Simulation summary

DFT-PBEsol predicts that oxygen on the nitrogen site (O_N) (site 3 of 6) in Nb₆WCN₆ (Cm, No. 8) (1 out of 12) has a DOS within ~0.4 eV of E_F of 0.105 states/eV per atom.